{"formula": "dissociation of adsorbed Rh(CH2CHCH2)(CO)2 to adsorbed Rh(CO)2 and CH2CHCH2 on the Rh(111) surface with NH preadsorbed at a coverage of 6.0 nm⁻²", "case": "supercell area of 1.01 nm²", "xc": "rev-vdW-DF2", "remark": "the barrier may be too high, as the path starts above the reactants' lowest state; the layer rearranges into a higher form than its reference, and a lower one may exist; DFT didn't follow the whole path", "Rh-C distance in the transition state (breaking bond) [Å]": 2.20, "magnitude of the transition state's imaginary frequency (rigid slab) [cm-1]": 82, "net Bader charge on the adsorbate in the transition state [e]": -0.55, "zero-point correction to the forward barrier [eV]": -0.05}